First-principles data

| compound | space group | system | theory | remark | result |
|---|---|---|---|---|---|
| 4H-carborundum | - | Os at the Si position (Os_Si), 4H polytype, charge -1, spin 1/2, on the hexagonal site of Si, about Cs symmetry, nucleus: Si with 4 C at 1.88 to 1.90 Å, 3.09 Å from the atom with the most spin, mean of 2 alike | PBEsol on HSE06 geometries | the isotropic part lacks core polarization | isotropic ²⁹Si hyperfine coupling a -10.5 MHz; axial ²⁹Si hyperfine coupling b (A∥ = a + 2b) -0.82 MHz |
| lone Ag adatom at a square-microfaceted A step on Al(111) | - | - | r2SCAN+rVV10 | this method missed its lab check on barriers | hopping barrier on the upper terrace 0.091 eV; hopping barrier along the step's foot 0.375 eV; barrier for descending the step by a hop, from its upper edge 0.151 eV; Ehrlich-Schwoebel barrier by a hop (descent saddle less terrace saddle) 0.011 eV; barrier for descending the step by exchange, from its upper edge 0.041 eV; Ehrlich-Schwoebel barrier by exchange (descent saddle less terrace saddle) -0.099 eV |
| bare a-HfO₂ | - | etch step *HfBr + HBr(g) → *HfBr-Br + H (on 1 O) (HBr splitting its H-Br bond; once the site has reacted with 1 HBr), cell area 1.19 nm² | r2SCAN+rVV10 | one patch of a glass that a learned potential made; the product is barely a minimum | length of the new Hf-Br bond in the product 3.03 Å |
| short-circuited capacitor of tetragonal P4mm PbZr₀.₅Ti₀.₅O₃(001) with Ni-terminated NiAl(001) electrodes | - | 16 cation planes thick, ending in (Zr,Ti)O2 below and PbO above, ordered alloy, CsCl-type NiAl strained to fit the film, abrupt single-domain model, at the bottom electrode | PBEsol on r2SCAN+rVV10 geometries | the same calculation in r2SCAN+rVV10 missed its lab check; carriers spilled into the film in r2SCAN+rVV10, so barriers and fields reflect a pinned band edge, not the interface; includes any change in the interface's bonding | change in the electron barrier on polarization switching (pointing away from the electrode minus toward it) 1.35 eV |
| polar orthorhombic (Pca21) HfO2 with Y on 6.25% of the cation sites and compensating vacancies on 1.56% of the O sites | - | (001) film at -3% biaxial strain, one quasi-random Hf30Y2O63 cell, uniform polarization reversal through the tetragonal structure | GGA-PBEsol | the same calculation in r2SCAN+rVV10 missed its lab check; real films switch at far lower fields | intrinsic coercive field from the path's steepest slope (forward) 14.3 MV/cm; intrinsic coercive field from the path's steepest slope (backward) 12.1 MV/cm |
| trimolybdenum silicide | Pm-3n, No. 223 | K at the Mo position (K_Mo), chemical-potential range limited by precipitation of the pure elements or by vacancies forming spontaneously, without other compounds as competing phases | RPBE on r2SCAN geometries | not checked against measurements | solution energy (Mo-rich, K from bulk K) 6.68 eV; solution energy (Si-rich, K from bulk K) 6.27 eV |
| hydroxylated α-cristobalite SiO₂(101) (single silanols, 4.9 OH/nm²) | - | reaction O-H* + O-SiH3* → (O)2SiH2* + H2 (later ligand exchange; following O-H* + SiH3(NiPr2) → O-SiH3* + HNiPr2; the grafted Si is bonded to one O of the surface), simulation cell of area 1.63 nm² | transition-state theory on HSE06-D3(BJ)//r2SCAN+rVV10 with a ωB97M-V cluster correction | r2SCAN+rVV10 missed its lab check on barriers | log10 of the rate constant of crossing the barrier in s⁻¹ (100 °C) -12.2; log10 of the rate constant of crossing the barrier in s⁻¹ (200 °C) -7.3; log10 of the rate constant of crossing the barrier in s⁻¹ (300 °C) -4.0; log10 of the rate constant of crossing the barrier in s⁻¹ (400 °C) -1.8 |
| an N vacancy near the interface of HfO2 on GaN(0001) | - | 1.5 Å into the GaN from interface 1, the Ga face, (0001), of GaN against HfO2, at a site bonded to 4 Ga | HSE06 | one site in one model; the defect moves or rebonds away from this site; includes a wider rearrangement of the stack; not converged with the cell's size; this method missed its lab check | effective correlation energy U (charge +2) -0.43 eV |
| amorphous 1:2:1 indium-gallium-zinc oxide | - | H atom (neighbours In at 1.79 Å (which has 5 O), Ga at 2.02 Å (5 O), Zn at 2.04 Å (4 O); nearest O at 2.37 and 2.41 Å) at an O vacancy with one H 3.8 Å away (charge 0; as H on metal; the missing O was bonded to 1 In and 2 Ga; the metals nearest to the vacant site are In at 1.5 Å, Ga at 1.8 Å, Zn at 2.3 Å, Ga at 2.8 Å and Zn at 3.7 Å) | LAK on r2SCAN geometries | not checked against measurements; a learned potential made the glass; this form is never the stable one in HSE06 | isotropic ¹H hyperfine coupling 18.5 MHz; principal ¹H hyperfine value (smallest in size) 17.5 MHz; principal ¹H hyperfine value (middle in size) 17.8 MHz; principal ¹H hyperfine value (largest in size) 20.1 MHz |
| wurtzite GaN with substitutional Mg on 18.8% of cations, charge-compensated by N vacancies on 6.25% of the N sublattice | - | fully relaxed, one Ga₃₉Mg₉N₄₅ SQS, lowest unconstrained polarization switching pathway found for 48 f.u. | GGA-PBEsol | not checked against measurements | switching barrier 78.9 meV per formula unit |
| isolated Ag adatom on Mo(110) with a 0.5 ML (2×1) overlayer of O occupying threefold hollow sites | - | unreacted with the surface | r2SCAN+rVV10 | this method missed its lab check | binding energy against the free atom (positive if bound) 2.39 eV |
| clean Ir(111) surface | - | C atom (in C4H10AlO; bonded to 3 H and Al) of the adsorbed product of the step AlMe2(OiPr) → AlMe(OiPr)* + Me*, θ = 0.98 nm⁻² | PBEsol ΔSCF on r2SCAN+rVV10 geometries | not checked against measurements; the product may have lower forms | core-level C 1s binding-energy shift (relative to C bonded to 3 H and Al in gaseous AlMe2(OiPr), after adding the adsorbate-free surface's work function) -0.88 eV |